Simulation summary

Q: What does WC give for the (110) surface of MnAu2Zn [Fm-3m, cubic] (4.4 Å film)?
A: The density of states within about 0.2 eV of the Fermi level is 0.508 states/eV per atom and the largest spin moment on one atom is 4.156 μB.

Q: What does r2SCAN give for the (001) surface of Rb2TcBr2I4 [C2/m, monoclinic] (12.6 Å film)?
A: The density of states within about 0.2 eV of the Fermi level is 1.375 states/eV per atom.

Task: estimate the MS-B86bl result for the (100) surface of Sr2SnSb2 [P4/mbm, tetragonal] (8.2 Å film).
Answer: density of states within about 0.2 eV of the Fermi level 0.531 states/eV per atom

Task: estimate the HSE03 result for Sc4PtNi2Au [R-3m, rhombohedral].
Answer: density of states within about 0.2 eV of the Fermi level 0.529 states/eV per atom

Q: What does PBEsol give for Hf3Pt2NiAl3 [P-62m, hexagonal]?
A: The density of states within about 0.2 eV of the Fermi level is 0.286 states/eV per atom, the shear modulus (Hill average) is 82.85 GPa, the Young's modulus (Hill average) is 213.7 GPa, the elastic constant C11 is 275.8 GPa, the elastic constant C12 is 102.0 GPa and the elastic constant C13 is 137.8 GPa.

Task: estimate the r2SCAN result for V2Ru [P-3m1, trigonal].
Answer: density of states within about 0.2 eV of the Fermi level 0.514 states/eV per atom

Q: What does HSE06 give for the (110) surface of MgSc2Hf [P4/mmm] (11.3 Å film)?
A: The density of states within about 0.2 eV of the Fermi level is 0.869 states/eV per atom.

Q: What does r2SCAN give for Sc2ZrN2 [R-3m]?
A: The density of states within about 0.2 eV of the Fermi level is 0.485 states/eV per atom.

Q: What does r2SCAN give for the (110) surface of Y3CoTe [P21/m, monoclinic] (10.4 Å film)?
A: The density of states within about 0.2 eV of the Fermi level is 0.912 states/eV per atom.

Task: estimate the rev-vdW-DF2 result for the (010) surface of HfTi2Se [Cmcm, orthorhombic] (14.6 Å film).
Answer: density of states within about 0.2 eV of the Fermi level 1.014 states/eV per atom

Task: estimate the rev-vdW-DF2 result for the (11-20) surface of Hf4SbAsP2 [P-6m2, hexagonal] (7.4 Å film).
Answer: density of states within about 0.2 eV of the Fermi level 0.601 states/eV per atom

Q: What does PBEsol give for a (010)-oriented film of Y2CuTe (about 11 Å thick (on the ordered crystal's own axes), with S for the outermost Te)?
A: The density of states within about 0.2 eV of the Fermi level is 0.755 states/eV per atom.